a tetragonal BiCu2O4(110) slab [I4_1/a] (terminated by a half layer of Bi over O) was studied in r²SCAN, where its tensile surface stress τ averaged over in-plane directions equals 0.8 N/m.
a cubic MnCu4Sn(110) slab [F-43m] (terminated by a half layer of Cu over MnCu2Sn) was studied in r²SCAN, where its tensile surface stress τ averaged over in-plane directions equals 1.2 N/m.
Within r²SCAN, a monoclinic Ca3Zn2Al4(20-1) slab [C2/m] (terminated by a half layer of Ca over Zn) is found to have a tensile surface stress τ averaged over in-plane directions of 1.1 N/m.
an orthorhombic Y5Ge6(010) slab [Cmmm] (terminated by a half layer of Y over Ge) was studied in r²SCAN, where its tensile surface stress τ averaged over in-plane directions equals 0.3 N/m.
The (11-20) surface of Sr2Zn2Sb2O [P63/mmc] (ending in Sr2Zn2Sb2O over Sr2Zn2Sb2O) was studied in r²SCAN, where its tensile surface stress τ averaged over in-plane directions equals 0.3 N/m.
a tetragonal ScVP(100) slab [P4/nmm] (terminated by ScVP over ScVP) was studied in r²SCAN, where its tensile surface stress τ averaged over in-plane directions equals 2.1 N/m.
Within r²SCAN, the (10-11) surface of GdNi4B [P6/mmm] (ending in half a plane of Gd over Ni) is found to have a tensile surface stress τ averaged over in-plane directions of 1.7 N/m.
Within r²SCAN, a monoclinic Hf2Te(001) slab [C2/m] (terminated by HfTe over Te) is found to have a tensile surface stress τ averaged over in-plane directions of -0.4 N/m.
The (111) surface of BaSn2O3 [C2/c] (ending in Sn over Ba) was studied in r²SCAN, where its tensile surface stress τ averaged over in-plane directions equals 0.4 N/m.
Within r²SCAN, a hexagonal LaNiZn(10-10) slab [P-62m] (terminated by La over Ni) is found to have a tensile surface stress τ averaged over in-plane directions of 0.7 N/m.
an orthorhombic Y2AlSi2(011) slab [Immm] (terminated by YSi over Al) was studied in r²SCAN, where its tensile surface stress τ averaged over in-plane directions equals 2.5 N/m.
a triclinic Sr2CrN3(001) slab [P-1] (terminated by N over Sr) was studied in r²SCAN, where its tensile surface stress τ averaged over in-plane directions equals 1.0 N/m.
Within r²SCAN, a trigonal Co2Ni7(10-11) slab [P-31m] (terminated by CoNi2 over 3 Ni) is found to have a tensile surface stress τ averaged over in-plane directions of 1.6 N/m.
Within r²SCAN, an orthorhombic ErPtAl(100) slab [Pnma] (terminated by Er over Al) is found to have a tensile surface stress τ averaged over in-plane directions of 1.4 N/m.
Within r²SCAN, the (001) surface of Nb2O3 [C2/c] (ending in Nb over 3 O) is found to have a tensile surface stress τ averaged over in-plane directions of 0.8 N/m.
Within r2SCAN+rVV10, a hexagonal K6HgSe4(11-20) slab [P6_3mc] (terminated by K over KSe) is found to have a tensile surface stress τ averaged over in-plane directions of 0.0 N/m.
Within r²SCAN, a trigonal AgSbTeO6(11-24) slab [P-31c] (terminated by O over AgSbTeO4) is found to have a tensile surface stress τ averaged over in-plane directions of 0.4 N/m.
Within r²SCAN, the (100) surface of TiCuGe [Pnma] (ending in Ti over Cu) is found to have a tensile surface stress τ averaged over in-plane directions of -1.7 N/m.
an orthorhombic InS(110) slab [Pnnm] (terminated by S over S and In) was studied in r²SCAN, where its tensile surface stress τ averaged over in-plane directions equals -0.3 N/m.
a tetragonal Ba9In4(110) slab [I4/m] (terminated by a half layer of Ba over Ba and In) was studied in r²SCAN, where its tensile surface stress τ averaged over in-plane directions equals 0.3 N/m.
a tetragonal La2Pd2In(201) slab [P4/mbm] (terminated by Pd over La) was studied in r²SCAN, where its tensile surface stress τ averaged over in-plane directions equals 0.9 N/m.
The (100) surface of CuGaGeTe4 [I-4] (ending in 2 Te over CuGaGe) was studied in r2SCAN+rVV10, where its tensile surface stress τ averaged over in-plane directions equals 0.3 N/m.
a monoclinic La4IrSe2S(001) slab [P2/m] (terminated by a half layer of Se over La) was studied in r2SCAN+rVV10, where its tensile surface stress τ averaged over in-plane directions equals -0.3 N/m.
a cubic HfRuIrGa(100) slab [F-43m] (terminated by a half layer of RuIr over HfGa) was studied in r²SCAN, where its tensile surface stress τ averaged over in-plane directions equals 3.0 N/m.